First-principles data

TPSS run on orthorhombic MnAl₆, Pt replacing Mn (PtMn), 1-in-6 replacement (remark: doubtful: it includes the strain energy of another functional's geometry) finished: substitution energy E_sub = -1.0 eV
HSE06 run on SnSi₆CGe₆ (Cm, No. 8), As replacing Ge (AsGe) (site 6 of 6), 1-in-18 replacement finished: substitution energy E_sub = -0.2 eV
BEEF-vdW run on CsCdInP₂ (C2/m, No. 12), Se replacing P (SeP) (3-fold site), 1-in-12 replacement (remark: doubtful: it includes the strain energy of another functional's geometry) finished: substitution energy E_sub = -0.8 eV
HSE06 run on Y2ScNiCu2Al3 (Amm2), Pd substituting for Cu, 1 in 8 finished: substitution energy E_sub = -1.5 eV
r2SCAN run on PdSO₄ (C2/c, No. 15), H replacing O (HO) (site 2 of 2), 1-in-32 replacement (remark: doubtful: it includes the strain energy of another functional's geometry) finished: substitution energy E_sub = 3.0 eV
LDA run on TlSe-type InTe, Sn replacing In (SnIn) (4-fold site), 1-in-16 replacement (remark: doubtful: it includes the strain energy of another functional's geometry) finished: substitution energy E_sub = 0.8 eV
PBEsol run on Zr₅Ga₃ (P6₃/mcm, No. 193), Hf replacing Zr (HfZr) (8-fold site), 1-in-20 replacement finished: substitution energy E_sub = 0.1 eV
PBEsol run on Ta₂NbVN₄ (Pmm2, No. 25), P replacing N (P_N) (next to 1 Nb, 3 Ta and 2 V), 1-in-16 replacement finished: substitution energy E_sub = 2.6 eV
r²SCAN-L run on ordered Ba₀.₅Sr₀.₅SnSe₂ (P2/m, No. 10), Bi replacing Se (BiSe) (next to 1 Ba, 3 Sn and 2 Sr), 1-in-16 replacement (remark: doubtful: it includes the strain energy of another functional's geometry) finished: substitution energy E_sub = 2.5 eV
LDA run on Ag₂HgSiS₄ (Pmn2₁, No. 31), Sb replacing Hg (SbHg), 1-in-4 replacement (remark: doubtful: it includes the strain energy of another functional's geometry) finished: substitution energy E_sub = 1.2 eV
r2SCAN run on Th₅Pb₃ (P6₃/mcm, No. 193), Zr replacing Th (ZrTh) (8-fold site), 1-in-20 replacement finished: substitution energy E_sub = 0.2 eV
SevenNet-0 (machine-learned potential) run on Sr2IrAuC (P4/mmm), B substituting for C, 1 in 6 finished: substitution energy E_sub = 0.3 eV
HSE06 run on ordered Cd₀.₂₅Zn₀.₇₅S₀.₅Se₀.₅ (P-4m2, No. 115), N replacing S (NS), 1-in-8 replacement finished: substitution energy E_sub = 4.3 eV
HSE06 run on Sc₆GeSe₂S₃ (C2/m, No. 12), Hf replacing Sc (HfSc) (site 2 of 2), 1-in-18 replacement (remark: doubtful: it includes the strain energy of another functional's geometry) finished: substitution energy E_sub = 1.4 eV
LDA run on Co₇Ga (Fm-3m, No. 225), Pb replacing Ga (PbGa), 1-in-4 replacement (remark: doubtful: it includes the strain energy of another functional's geometry) finished: substitution energy E_sub = 2.8 eV
PBEsol run on stannite Cu2HgSiTe4 (I-42m), Pd substituting for Si, 1 in 4 finished: substitution energy E_sub = 0.4 eV